First-principles data

[DFT (r2SCAN)] RbAuH4 in #15: mean phonon frequency (Rb) = 66 cm-1, mean phonon frequency (Au) = 63 cm-1, mean phonon frequency (H) = 1085 cm-1
[r²SCAN+rVV10] BiSbO3 in #58: mean phonon frequency (Bi) = 115 cm-1, mean phonon frequency (Sb) = 157 cm-1, mean phonon frequency (O) = 388 cm-1
[DFT (r2SCAN)] Sr3Ga2N4 in C2/c: mean phonon frequency (Sr) = 135 cm-1, mean phonon frequency (Ga) = 223 cm-1, mean phonon frequency (N) = 425 cm-1
[DFT (r2SCAN)] La3FeSiS7 in P63: mean phonon frequency (La) = 106 cm-1, mean phonon frequency (Fe) = 95 cm-1, mean phonon frequency (Si) = 393 cm-1, mean phonon frequency (S) = 232 cm-1
[r²SCAN+rVV10] TlSbTeSe in #160: mean phonon frequency = 79 cm-1, Debye temperature of the mean phonon frequency = 151 K, widest phonon gap = 0 cm-1, zero point energy = 14.7 meV/atom, isochoric specific heat at 298 K = 0.185 J/(g K)
[r²SCAN+U] BaCoOsO6 in #149: mean phonon frequency (Ba) = 88 cm-1, mean phonon frequency (Co) = 335 cm-1, mean phonon frequency (Os) = 201 cm-1, mean phonon frequency (O) = 462 cm-1
[DFT (r2SCAN)] Sr2MnS3 in #62: mean phonon frequency (Sr) = 112 cm-1, mean phonon frequency (Mn) = 176 cm-1, mean phonon frequency (S) = 213 cm-1
[r²SCAN+rVV10] potassium amide in #11: mean phonon frequency (K) = 118 cm-1, mean phonon frequency (N) = 354 cm-1, mean phonon frequency (H) = 1534 cm-1